Computed values

CaBiB2O6 (space group R-3); DFT (r2SCAN); B/G 2.14; P-wave velocity VP 5.83 km/s; shear-wave speed cs 3.13 km/s; average elastic wave velocity vm 3.49 km/s; characteristic Debye temperature Θ 452 K; minimal lattice thermal conductivity (k_min) 1.3 W/m·K